Relaxed structures from a DFT study of an O vacancy near the interface of SiO2 on Si0.75Ge0.25(001) strained to Si

They can include metastable forms and reference structures, such as a clean host or a free molecule. Learned potentials proposed many of the starting structures, and made any amorphous part.

A reaction's end (Ge20H9NO68Si113), relaxed in r2SCAN:
211
Lattice="10.8886 0 0 0 10.8886 0 0.5327 0.1803 30.2467" pbc="T T T"
O 8.333 2.709 0.246
O 2.82 8.197 0.155
Si 4.399 4.121 0.631
Si 1.661 7.104 0.597
Si 3.94 9.322 0.627
Si 1.287 1.276 0.703
Si 9.143 9.11 0.74
Si 7.251 1.57 0.761
Si 9.451 3.78 0.825
Si 7.457 7.38 0.755
Si 2.813 5.416 1.848
Si 5.585 8.203 1.937
Si 2.828 0.037 1.969
Si 5.679 2.77 2.046
Si 8.326 5.523 1.958
Si 0.095 8.204 1.961
Si 8.29 10.85 2.093
Si 0.053 2.608 2.169
Si 4.218 1.399 3.322
Si 1.504 4.067 3.316
Si 4.208 6.774 3.256
Si 1.472 9.549 3.341
Si 7.002 4.148 3.389
Si 9.702 6.802 3.37
Si 6.854 9.547 3.406
Si 9.619 1.275 3.512
Si 2.877 2.752 4.707
Ge 5.536 5.44 4.738
Si 2.872 8.165 4.651
Si 8.297 8.179 4.707
Si 8.312 2.749 4.772
Ge 0.139 5.403 4.756
Ge 0.125 10.815 4.836
Ge 5.508 10.903 4.787
Ge 1.521 1.385 6.148
Ge 1.538 6.823 6.126
Ge 6.946 6.83 6.144
Si 4.155 9.489 6.139
Ge 6.934 1.399 6.171
Si 9.662 4.048 6.176
Si 4.194 4.068 6.15
Si 9.612 9.467 6.185
Si 5.548 2.744 7.544
Si 2.87 5.431 7.536
Si 8.302 5.415 7.52
Si 11.004 8.14 7.526
Si 5.541 8.179 7.529
Si 2.843 10.859 7.531
Si 8.293 10.871 7.542
Si 11.013 2.711 7.555
Si 4.187 1.365 8.867
Si 9.638 1.351 8.916
Si 1.515 4.052 8.89
Si 6.947 4.066 8.898
Si 4.202 6.81 8.911
Si 9.652 6.776 8.878
Si 1.475 9.497 8.887
Si 6.919 9.518 8.893
Si 8.295 8.141 10.221
Si 2.881 2.717 10.268
Si 8.294 2.723 10.29
Ge 5.57 5.416 10.294
Ge 11.004 5.386 10.266
Si 2.842 8.177 10.275
Ge 10.99 10.836 10.299
Ge 5.525 10.892 10.266
Ge 1.536 1.344 11.679
Ge 6.89 1.39 11.709
Si 4.216 4.039 11.698
Si 9.654 4.043 11.692
Ge 1.503 6.771 11.681
Ge 6.976 6.808 11.699
Si 9.591 9.448 11.654
Si 4.168 9.54 11.671
Si 11.03 2.694 13.034
Si 10.922 8.076 13.028
Si 5.554 8.215 12.995
Si 8.216 10.792 12.998
Si 2.909 5.409 13.066
Si 8.335 5.4 13.094
Si 2.863 10.866 13.126
Si 5.529 2.749 13.173
Si 9.607 1.264 14.244
Si 1.431 9.398 14.317
Si 1.54 4.033 14.391
Si 4.269 6.863 14.37
Si 6.864 9.499 14.447
Si 6.981 4.104 14.505
Si 9.616 6.771 14.522
Si 4.189 1.357 14.567
Si 10.898 10.718 15.566
Si 8.363 2.605 15.705
Si 2.818 8.129 15.714
Ge 11.076 5.377 15.815
Ge 5.792 5.737 15.835
Si 8.209 8.167 15.846
Si 3 2.913 15.901
Ge 5.561 10.857 15.954
O 1.056 0.836 16.329
Si 10.066 3.582 16.972
Si 4.233 4.521 16.984
Si 1.826 6.52 17.102
Si 9.43 9.696 17.061
Si 7.316 1.091 17.166
Si 3.962 9.532 17.17
Si 0.802 1.985 17.442
O 2.311 2.604 17.419
O 3.056 5.53 17.607
Ge 6.848 7.187 17.602
O 8.411 10.854 17.649
H 2.995 10.485 17.785
O 5.074 3.869 18.235
H 9.652 3.946 18.339
O 10.086 8.916 18.347
O 6.875 1.939 18.492
O 1.18 7.13 18.477
O 11.199 1.246 18.79
Si 5.237 8.553 18.861
Si 6.362 3.348 19.073
O 7.556 4.452 19.123
O 9.637 6.389 19.145
Si 10.686 7.641 19.152
Si 8.057 6.001 19.364
O 5.937 9.97 19.424
H 5.066 5.637 19.568
H 3.479 5.896 19.576
N 4.297 5.874 20.184
Si 10.921 1.302 20.378
O 5.823 3.147 20.57
O 11.05 8.162 20.639
O 9.332 1.27 20.749
H 4.178 5.07 20.798
O 0.7 2.675 20.89
Si 5.617 10.453 20.949
O 4.604 0.833 21.027
O 7.838 6.288 20.955
O 0.68 10.826 20.982
Si 4.593 7.628 21.117
O 3.282 3.084 21.246
Si 4.715 2.377 21.464
O 1.646 5.081 21.599
Si 10.895 9.474 21.58
O 7.004 10.998 21.574
O 3.048 7.432 21.714
O 4.923 9.2 21.68
Si 8.57 0.302 21.825
Si 1.79 3.454 21.788
O 9.302 9.745 21.762
O 5.634 6.838 22.133
Si 7.069 6.183 22.39
Si 2.363 6.22 22.53
O 6.972 4.625 22.868
O 5.225 2.579 22.984
O 0.689 9.219 23.008
O 8.755 0.949 23.289
O 1.516 2.951 23.29
O 3.511 5.371 23.317
O 7.823 7.002 23.569
O 1.352 6.776 23.65
Si 6.213 3.554 23.826
H 1.951 3.371 24.041
Si 0.681 8.139 24.2
O 10.077 7.782 24.636
Si 8.089 1.234 24.725
O 7.227 2.605 24.651
O 5.325 4.392 24.891
Si 3.92 5.178 24.863
Si 8.609 7.252 24.959
O 7.166 10.845 25.154
O 2.727 4.261 25.497
O 1.462 8.74 25.459
O 4.041 6.606 25.587
O 9.314 1.463 25.757
O 8.699 5.838 25.764
O 7.931 8.396 25.894
O 5.419 8.87 25.963
Si 6.868 9.591 26.148
H 2.896 10.683 26.204
O 0.756 2.724 26.37
Si 4.541 7.696 26.674
Si 2.181 9.498 26.688
Si 2.034 3.61 26.81
Si 10.158 2.263 26.869
O 9.359 3.636 27.222
Si 8.966 5.213 27.233
O 3.247 8.428 27.321
O 3.127 2.666 27.53
O 5.3 4.187 27.65
O 6.924 10.211 27.652
O 1.63 4.818 27.794
O 5.414 6.871 27.775
O 1.073 9.97 27.775
O 10.182 6.057 27.927
O 5.364 1.475 27.97
O 10.363 1.221 28.102
O 7.609 5.382 28.088
Si 4.567 2.855 28.234
Si 6.024 5.478 28.34
Si 6.147 0.259 28.718
Si 0.582 5.553 28.778
Si 11.015 10.788 28.797
O 9.9 9.773 29.409
O 1.383 6.75 29.509
O 5.096 10.219 29.535
H 7.706 7.335 29.566
O 7.216 0.957 29.7
O 4.401 3.149 29.822
O 10.923 4.467 29.837
O 5.757 5.389 29.945
H 2.348 2.395 29.957
O 0.957 0.344 30.107

A reaction's end (Ge20H9NO68Si113), relaxed in r2SCAN:
211
Lattice="10.8886 0 0 0 10.8886 0 0.5327 0.1803 30.2467" pbc="T T T"
O 2.824 8.186 0.147
O 8.332 2.698 0.238
Si 4.4 4.107 0.635
Si 1.668 7.093 0.596
Si 3.947 9.31 0.614
Si 1.291 1.262 0.7
Si 7.458 7.37 0.746
Si 9.146 9.099 0.729
Si 7.253 1.558 0.757
Si 9.453 3.765 0.819
Si 2.812 5.402 1.847
Si 8.323 5.509 1.947
Si 5.584 8.188 1.93
Si 2.832 0.022 1.961
Si 5.677 2.752 2.045
Si 0.094 8.191 1.955
Si 8.287 10.835 2.087
Si 0.048 2.588 2.164
Si 4.213 1.382 3.32
Si 1.496 4.051 3.31
Si 4.204 6.761 3.252
Si 1.469 9.537 3.333
Si 6.998 4.135 3.383
Si 9.695 6.788 3.362
Si 6.847 9.533 3.399
Si 9.611 1.261 3.508
Si 2.861 8.149 4.647
Si 2.865 2.733 4.7
Ge 0.125 5.384 4.749
Ge 5.527 5.423 4.733
Si 8.285 8.161 4.7
Si 8.301 2.733 4.769
Ge 0.115 10.797 4.83
Ge 5.497 10.882 4.785
Ge 1.507 1.369 6.144
Si 4.178 4.05 6.141
Ge 1.521 6.805 6.117
Ge 6.931 6.814 6.14
Si 4.14 9.471 6.14
Ge 6.918 1.383 6.166
Si 9.647 4.033 6.174
Si 9.597 9.451 6.177
Si 5.526 2.724 7.538
Si 2.846 5.407 7.525
Si 8.281 5.398 7.518
Si 10.982 8.12 7.518
Si 5.522 8.156 7.53
Si 2.821 10.841 7.529
Si 8.273 10.851 7.535
Si 10.995 2.69 7.553
Si 4.163 1.348 8.864
Si 9.614 1.33 8.91
Si 1.494 4.033 8.889
Si 6.92 4.048 8.893
Si 4.173 6.78 8.902
Si 9.628 6.761 8.874
Si 1.448 9.476 8.88
Si 6.898 9.501 8.891
Si 8.268 8.122 10.224
Si 2.855 2.696 10.271
Si 8.264 2.701 10.28
Ge 5.532 5.386 10.292
Ge 10.975 5.367 10.259
Si 2.809 8.146 10.262
Ge 10.956 10.809 10.294
Ge 5.498 10.872 10.261
Ge 1.503 1.316 11.668
Ge 6.862 1.372 11.704
Si 4.188 4.01 11.714
Si 9.615 4.029 11.679
Ge 1.468 6.75 11.681
Ge 6.928 6.792 11.686
Si 9.559 9.429 11.666
Si 4.136 9.505 11.651
Si 10.99 2.671 13.008
Si 10.889 8.05 13.039
Si 5.516 8.198 12.996
Si 8.17 10.773 13.007
Si 2.879 5.395 13.07
Si 8.272 5.378 13.074
Si 2.822 10.814 13.1
Si 5.503 2.708 13.19
Si 9.563 1.26 14.233
Si 1.405 9.369 14.332
Si 1.499 3.999 14.361
Si 4.232 6.859 14.382
Si 4.171 1.252 14.544
Si 6.941 4.096 14.521
Si 9.526 6.76 14.499
Si 6.807 9.488 14.465
Si 10.852 10.709 15.539
Si 8.325 2.588 15.715
Ge 10.965 5.332 15.738
Si 2.981 2.812 15.81
Si 2.803 8.127 15.759
Ge 5.762 5.754 15.858
Si 8.151 8.171 15.862
Ge 5.499 10.79 16.032
O 1.025 0.802 16.308
Si 4.196 4.421 16.871
Si 10.052 3.545 16.974
Si 1.703 6.462 16.981
Si 9.386 9.712 17.044
Si 7.262 1.091 17.185
O 2.853 5.319 17.336
Si 3.935 9.458 17.341
Si 0.82 1.965 17.413
O 2.344 2.534 17.353
Ge 6.806 7.23 17.651
O 8.38 10.868 17.671
H 2.946 10.449 17.855
O 4.998 3.9 18.215
H 9.685 3.932 18.348
O 10.095 8.92 18.293
H 3.755 6.162 18.39
O 1.155 7.07 18.415
O 6.81 1.982 18.486
O 0.377 1.255 18.791
Si 6.33 3.43 19.022
O 7.565 4.491 19.002
Si 10.7 7.663 19.115
Si 5.173 8.43 19.105
O 9.633 6.431 19.184
N 4.097 6.64 19.216
Si 8.048 6.027 19.335
O 5.885 9.984 19.486
H 3.253 6.849 19.745
H 4.596 5.934 19.754
Si 11.039 1.43 20.375
O 5.871 3.341 20.558
O 11.133 8.268 20.562
O 9.465 1.482 20.785
O 0.822 2.84 20.774
O 4.643 1.02 20.932
O 7.789 6.262 20.933
Si 5.709 10.691 20.928
O 0.752 10.946 21.026
O 3.341 3.247 21.246
O 7.102 0.447 21.411
Si 4.766 2.55 21.431
O 1.778 5.288 21.532
Si 4.869 8.066 21.477
Si 10.908 9.572 21.512
O 9.31 9.875 21.579
Si 1.853 3.648 21.719
Si 8.656 0.465 21.76
O 3.322 7.538 21.776
O 5.173 9.579 22.011
O 5.761 6.992 22.324
Si 7.181 6.23 22.434
Si 2.539 6.328 22.535
O 7.025 4.699 22.949
O 5.281 2.656 22.959
O 0.583 9.265 22.98
O 1.459 3.175 23.206
O 8.82 0.936 23.292
O 3.605 5.402 23.334
O 8.081 7.035 23.519
O 1.522 6.924 23.626
Si 6.261 3.587 23.849
H 1.902 3.534 23.984
Si 0.769 8.233 24.197
O 7.276 2.609 24.635
Si 8.128 1.231 24.713
O 10.254 7.755 24.797
O 5.36 4.377 24.941
Si 3.963 5.174 24.888
Si 8.741 7.27 24.98
O 7.188 10.852 25.133
O 1.61 8.947 25.358
O 2.742 4.27 25.484
O 4.07 6.599 25.617
O 9.337 1.448 25.762
O 8.723 5.849 25.774
O 8.004 8.426 25.854
O 5.474 8.845 25.952
Si 6.911 9.594 26.129
O 0.773 2.719 26.351
H 3.005 10.785 26.361
Si 4.576 7.7 26.687
Si 2.254 9.574 26.7
Si 2.047 3.608 26.795
Si 10.18 2.259 26.867
O 9.379 3.632 27.216
Si 8.98 5.207 27.24
O 3.279 8.449 27.308
O 3.141 2.667 27.516
O 6.945 10.214 27.633
O 5.303 4.191 27.66
O 1.632 4.811 27.781
O 5.435 6.877 27.801
O 1.081 9.961 27.753
O 10.187 6.052 27.943
O 5.373 1.471 27.967
O 10.39 1.223 28.104
O 7.618 5.366 28.087
Si 4.575 2.852 28.233
Si 6.037 5.473 28.354
Si 6.157 0.25 28.706
Si 0.593 5.538 28.78
Si 11.031 10.778 28.788
O 9.911 9.767 29.398
O 1.398 6.734 29.506
O 5.108 10.201 29.517
H 7.702 7.33 29.557
O 7.223 0.944 29.693
O 4.4 3.14 29.82
O 10.936 4.448 29.835
H 2.349 2.385 29.956
O 5.77 5.374 29.957
O 0.98 0.32 30.098

A reaction's end (Ge20H9NO68Si113), relaxed in r2SCAN:
211
Lattice="10.8886 0 0 0 10.8886 0 0.5327 0.1803 30.2467" pbc="T T T"
O 8.334 2.704 0.238
O 2.822 8.194 0.154
Si 4.421 4.088 0.641
Si 1.673 7.091 0.592
Si 3.946 9.314 0.621
Si 1.288 1.274 0.698
Si 7.456 7.371 0.738
Si 9.158 9.086 0.731
Si 7.264 1.554 0.754
Si 9.45 3.764 0.842
Si 2.821 5.4 1.832
Si 8.322 5.521 1.95
Si 5.587 8.197 1.927
Si 2.835 0.043 1.955
Si 0.103 8.193 1.956
Si 5.698 2.756 2.055
Si 8.304 10.838 2.078
Si 0.045 2.586 2.177
Si 4.201 6.774 3.24
Si 4.213 1.408 3.313
Si 1.495 4.069 3.299
Si 1.468 9.561 3.322
Si 7.001 4.157 3.385
Si 9.693 6.808 3.36
Si 6.85 9.553 3.386
Si 9.604 1.27 3.515
Si 2.864 8.178 4.627
Si 2.869 2.768 4.692
Ge 0.132 5.413 4.736
Ge 5.527 5.453 4.725
Si 8.289 8.194 4.691
Si 8.306 2.762 4.763
Ge 0.12 10.82 4.827
Ge 5.504 10.915 4.765
Ge 1.504 1.411 6.128
Si 4.174 4.095 6.135
Ge 1.518 6.849 6.099
Ge 6.926 6.856 6.123
Si 4.138 9.516 6.108
Ge 6.913 1.425 6.151
Si 9.649 4.073 6.156
Si 9.593 9.489 6.171
Si 10.997 2.744 7.532
Si 5.529 2.773 7.523
Si 8.286 5.447 7.491
Si 2.848 5.469 7.512
Si 5.52 8.218 7.496
Si 10.986 8.165 7.504
Si 2.829 10.889 7.5
Si 8.273 10.906 7.518
Si 4.159 1.403 8.839
Si 9.611 1.398 8.886
Si 1.486 4.099 8.863
Si 6.924 4.109 8.867
Si 9.625 6.812 8.852
Si 4.171 6.867 8.876
Si 1.454 9.537 8.851
Si 6.885 9.563 8.861
Si 2.856 2.771 10.229
Ge 10.971 5.429 10.246
Ge 5.546 5.482 10.239
Si 8.263 8.19 10.178
Ge 5.492 10.936 10.239
Si 8.271 2.777 10.263
Si 2.811 8.228 10.252
Ge 10.971 10.886 10.25
Ge 1.495 1.41 11.629
Si 4.181 4.129 11.631
Si 9.56 9.509 11.591
Ge 6.849 1.456 11.666
Si 9.615 4.101 11.681
Ge 1.457 6.832 11.655
Ge 6.939 6.869 11.657
Si 4.124 9.602 11.652
Si 8.195 10.859 12.928
Si 11.001 2.745 13.006
Si 2.868 5.468 13.027
Si 10.861 8.143 12.983
Si 5.515 8.266 12.96
Si 5.501 2.867 13.092
Si 8.289 5.48 13.068
Si 2.812 10.954 13.089
Si 9.561 1.324 14.204
Si 4.223 6.915 14.334
Si 1.351 9.486 14.258
Si 1.507 4.092 14.363
Si 6.856 9.565 14.364
Si 4.136 1.527 14.462
Si 6.933 4.19 14.477
Si 9.558 6.857 14.501
Si 2.747 8.215 15.617
Si 10.826 10.786 15.554
Ge 5.596 0.176 15.726
Si 8.354 2.711 15.652
Ge 11.031 5.442 15.759
Ge 5.707 5.776 15.837
Si 8.148 8.254 15.844
Si 2.972 3.027 15.913
O 0.982 0.95 16.256
Si 3.914 9.826 16.804
Si 10.031 3.668 16.972
Si 1.739 6.63 17.041
Si 7.259 1.243 17.09
Si 4.14 4.647 17.08
Si 9.338 9.803 17.08
Si 0.759 2.043 17.431
O 2.269 2.655 17.408
H 2.981 10.737 17.524
O 2.969 5.695 17.627
Ge 6.755 7.239 17.573
O 8.307 10.978 17.617
H 9.549 4.063 18.308
O 6.714 2.101 18.358
O 4.907 4.052 18.391
O 0.995 7.252 18.352
Si 5.112 8.804 18.418
O 9.921 9.036 18.415
O 11.213 1.22 18.752
Si 6.229 3.452 19.107
O 9.463 6.485 19.147
Si 10.538 7.708 19.126
O 7.44 4.54 19.16
H 3.48 7.24 19.171
O 5.816 9.973 19.333
Si 7.891 6.09 19.446
N 3.894 8.098 19.531
H 3.117 8.744 19.671
Si 10.962 1.206 20.346
H 5.385 6.587 20.278
O 5.813 3.045 20.596
O 11.027 8.12 20.61
O 9.377 1.156 20.707
O 0.719 2.555 20.916
Si 5.672 10.348 20.915
O 0.738 10.725 20.928
O 7.732 6.339 21.047
O 4.661 0.7 21.159
O 3.283 2.892 21.336
Si 4.729 7.447 21.311
O 7.101 10.855 21.432
Si 4.749 2.277 21.536
O 5.15 9.015 21.643
Si 10.955 9.402 21.597
O 1.612 4.899 21.703
O 3.177 7.098 21.735
Si 8.621 0.234 21.815
Si 1.802 3.282 21.86
O 9.392 9.702 21.888
Si 7.083 6.13 22.54
Si 2.417 5.985 22.601
O 5.597 6.726 22.563
O 7.094 4.545 22.947
O 5.313 2.508 23.035
O 0.83 9.091 22.969
O 8.705 0.962 23.244
O 1.502 2.745 23.352
O 3.52 5.108 23.392
O 7.962 6.96 23.618
O 1.457 6.669 23.704
Si 6.29 3.489 23.884
H 1.964 3.144 24.097
Si 0.803 8.055 24.207
Si 8.133 1.174 24.732
O 7.269 2.539 24.749
O 10.202 7.741 24.691
Si 3.984 5.062 24.926
O 5.417 4.333 24.955
Si 8.729 7.208 25.008
O 7.244 10.759 25.153
O 1.593 8.72 25.429
O 2.817 4.15 25.597
O 4.071 6.528 25.588
O 9.399 1.383 25.718
O 8.784 5.78 25.789
O 8.043 8.345 25.95
O 5.508 8.776 25.938
Si 6.943 9.516 26.159
H 2.978 10.664 26.251
O 0.801 2.658 26.393
Si 4.602 7.625 26.653
Si 2.266 9.461 26.694
Si 10.2 2.19 26.859
Si 2.07 3.528 26.879
O 9.393 3.555 27.223
Si 9.004 5.132 27.251
O 3.332 8.385 27.317
O 3.127 2.567 27.628
O 5.287 4.133 27.673
O 6.956 10.156 27.657
O 1.657 4.751 27.842
O 5.469 6.807 27.763
O 1.131 9.906 27.768
O 5.406 1.431 27.96
O 10.201 5.987 27.961
O 10.386 1.146 28.089
O 7.634 5.284 28.088
Si 4.589 2.789 28.269
Si 6.051 5.411 28.341
Si 6.18 0.215 28.712
Si 0.611 5.509 28.805
Si 11.066 10.73 28.783
O 9.95 9.722 29.401
O 1.401 6.732 29.504
H 7.702 7.321 29.55
O 5.115 10.192 29.528
O 7.24 0.922 29.7
O 4.453 3.076 29.861
O 10.961 4.444 29.885
O 5.78 5.346 29.947
H 2.329 2.432 29.98
O 1.006 0.32 30.084

A reaction's end (Ge20H9NO68Si113), relaxed in r2SCAN:
211
Lattice="10.8886 0 0 0 10.8886 0 0.5327 0.1803 30.2467" pbc="T T T"
O 8.332 2.703 0.242
O 2.819 8.191 0.152
Si 4.396 4.116 0.628
Si 1.66 7.098 0.594
Si 3.939 9.316 0.624
Si 1.285 1.27 0.7
Si 9.141 9.104 0.736
Si 7.25 1.565 0.757
Si 9.45 3.774 0.821
Si 7.455 7.375 0.751
Si 2.812 5.411 1.845
Si 5.583 8.197 1.934
Si 2.827 0.031 1.965
Si 5.677 2.765 2.042
Si 8.325 5.517 1.954
Si 0.094 8.199 1.958
Si 8.289 10.845 2.089
Si 0.052 2.602 2.166
Si 4.216 1.393 3.318
Si 1.502 4.061 3.313
Si 4.207 6.768 3.253
Si 1.471 9.543 3.337
Si 7.001 4.142 3.384
Si 9.701 6.796 3.366
Si 6.853 9.541 3.402
Si 9.617 1.27 3.508
Si 2.87 8.159 4.647
Si 2.875 2.746 4.703
Ge 5.535 5.434 4.735
Si 8.296 8.173 4.703
Si 8.31 2.743 4.769
Ge 0.138 5.397 4.753
Ge 0.123 10.809 4.833
Ge 5.506 10.897 4.783
Ge 1.52 1.379 6.145
Si 4.193 4.062 6.146
Ge 1.537 6.817 6.122
Ge 6.944 6.824 6.14
Si 4.154 9.483 6.136
Ge 6.933 1.394 6.167
Si 9.661 4.043 6.172
Si 9.611 9.461 6.181
Si 5.546 2.738 7.541
Si 2.869 5.425 7.532
Si 8.3 5.409 7.516
Si 11.002 8.134 7.523
Si 5.54 8.173 7.525
Si 2.841 10.853 7.527
Si 8.292 10.865 7.538
Si 11.012 2.705 7.552
Si 9.636 1.345 8.912
Si 4.186 1.359 8.864
Si 1.514 4.046 8.887
Si 6.946 4.06 8.895
Si 4.2 6.804 8.908
Si 9.651 6.77 8.874
Si 1.473 9.491 8.883
Si 6.917 9.512 8.889
Si 8.293 8.135 10.218
Si 2.879 2.711 10.265
Si 8.292 2.717 10.286
Ge 5.568 5.41 10.291
Ge 11.002 5.38 10.262
Si 2.84 8.171 10.271
Ge 10.988 10.83 10.296
Ge 5.524 10.886 10.262
Ge 1.534 1.338 11.675
Ge 6.888 1.384 11.706
Si 4.215 4.033 11.695
Si 9.652 4.037 11.688
Ge 1.501 6.765 11.678
Ge 6.975 6.801 11.696
Si 9.59 9.442 11.651
Si 4.166 9.534 11.668
Si 11.028 2.688 13.03
Si 10.92 8.07 13.025
Si 5.552 8.209 12.992
Si 8.213 10.786 12.994
Si 2.908 5.403 13.063
Si 8.334 5.394 13.091
Si 2.861 10.86 13.123
Si 5.528 2.743 13.17
Si 9.606 1.258 14.24
Si 1.43 9.392 14.314
Si 1.537 4.027 14.387
Si 4.267 6.857 14.367
Si 6.862 9.492 14.443
Si 6.98 4.098 14.501
Si 9.614 6.765 14.518
Si 4.187 1.351 14.563
Si 10.896 10.713 15.562
Si 8.361 2.599 15.702
Si 2.816 8.122 15.711
Ge 11.074 5.37 15.813
Ge 5.79 5.731 15.833
Si 8.207 8.161 15.842
Si 2.998 2.907 15.897
Ge 5.559 10.851 15.95
O 1.054 0.831 16.324
Si 10.063 3.576 16.969
Si 4.231 4.515 16.981
Si 1.824 6.514 17.099
Si 9.428 9.69 17.058
Si 7.314 1.085 17.162
Si 3.96 9.527 17.166
Si 0.8 1.979 17.438
O 2.309 2.598 17.415
O 3.054 5.525 17.604
Ge 6.847 7.182 17.599
O 8.408 10.848 17.646
H 2.993 10.48 17.781
O 5.071 3.863 18.233
H 9.65 3.94 18.336
O 10.085 8.911 18.344
O 6.873 1.933 18.489
O 1.178 7.124 18.474
O 11.197 1.238 18.785
Si 5.235 8.549 18.857
Si 6.359 3.342 19.069
O 7.554 4.447 19.12
O 9.635 6.383 19.142
Si 10.684 7.635 19.149
Si 8.055 5.996 19.361
O 5.935 9.966 19.42
H 5.074 5.643 19.564
H 3.485 5.892 19.566
N 4.301 5.871 20.177
Si 10.92 1.295 20.373
O 5.823 3.14 20.568
O 11.048 8.156 20.636
O 9.33 1.263 20.744
H 4.183 5.063 20.788
O 0.698 2.67 20.884
Si 5.615 10.448 20.945
O 4.603 0.827 21.024
O 7.837 6.282 20.953
O 0.68 10.821 20.978
Si 4.591 7.623 21.113
O 3.281 3.079 21.239
Si 4.713 2.371 21.46
O 1.644 5.075 21.594
Si 10.895 9.469 21.577
O 7.003 10.992 21.57
O 3.046 7.425 21.709
O 4.922 9.194 21.677
Si 8.569 0.297 21.821
Si 1.788 3.448 21.781
O 9.303 9.74 21.762
O 5.632 6.832 22.129
Si 7.066 6.177 22.387
Si 2.361 6.213 22.525
O 6.97 4.618 22.863
O 5.22 2.575 22.981
O 0.692 9.213 23.004
O 8.753 0.946 23.285
O 1.514 2.943 23.284
O 3.51 5.364 23.312
O 1.351 6.77 23.647
O 7.817 6.996 23.568
Si 6.21 3.549 23.822
H 1.95 3.364 24.034
Si 0.679 8.132 24.195
O 7.223 2.6 24.648
O 10.074 7.777 24.625
Si 8.087 1.229 24.721
O 5.324 4.388 24.888
Si 3.917 5.172 24.858
Si 8.607 7.246 24.955
O 7.165 10.839 25.149
O 2.724 4.254 25.491
O 1.456 8.731 25.458
O 4.036 6.6 25.583
O 9.311 1.458 25.753
O 8.699 5.833 25.761
O 7.932 8.391 25.892
O 5.419 8.863 25.958
Si 6.867 9.586 26.144
H 2.891 10.677 26.195
O 0.753 2.718 26.366
Si 4.539 7.69 26.669
Si 2.178 9.493 26.684
Si 2.031 3.605 26.805
Si 10.156 2.258 26.866
O 9.357 3.631 27.22
Si 8.964 5.208 27.23
O 3.247 8.424 27.316
O 3.124 2.662 27.526
O 5.299 4.181 27.647
O 6.921 10.206 27.647
O 1.627 4.814 27.788
O 5.411 6.865 27.77
O 1.073 9.966 27.772
O 10.179 6.052 27.926
O 5.36 1.469 27.967
O 10.36 1.216 28.099
O 7.607 5.377 28.083
Si 4.564 2.85 28.231
Si 6.022 5.472 28.336
Si 6.144 0.254 28.714
Si 0.581 5.547 28.775
Si 11.013 10.783 28.794
O 9.899 9.767 29.405
O 1.382 6.744 29.506
O 5.096 10.213 29.532
H 7.703 7.33 29.563
O 7.215 0.952 29.695
O 4.398 3.144 29.819
O 10.923 4.46 29.833
O 5.754 5.384 29.941
H 2.345 2.389 29.953
O 0.954 0.339 30.105
